When tetragonal YCoP (I41md, No. 109) is calculated with r2SCAN meta-GGA, the resistivity–mean free path product along the worst axis is 22.0 ×10⁻¹⁶ Ω m² and the spin polarisation of the current is 31 %.